Calculated properties

SrCaBi6 (P4/mmm), neutral Bi on the Ca site (Bi_Ca), 32-atom supercell
functional: HSE06
remark: doubtful
density of states N(E) averaged over approximately EF ± 0.4 eV: 0.514 states/eV per atom

AcHgO6I (P312), neutral interstitial Cu atom (Cu_i), 27-atom supercell
functional: BLYP
theoretical width of the largest electronic gap close to EF: 0.732 eV
theoretical energy of the lowest unoccupied state relative to the highest occupied state: 0.000 eV

Cd3Pb2Sn3S8 (Pmm2)
functional: PET-OMat-S (machine-learned potential)
volume: 24.5 A^3/atom

MgScAu2(110) surface (Fm-3m), 14.0 Å thick film
functional: r2SCAN
E_surf: 1.14 J/m2